Simulation summary

[HSE06 on r²SCAN geometries] amorphous InGaZnO4, O atom (bonded to 2 In and 2 Ga at 1.87 to 2.26 Å), undefected host, quenched structure no. 8 (remark: such values missed their lab check; a learned potential made the glass): ¹⁷O QCC (C_Q) = 1.89 MHz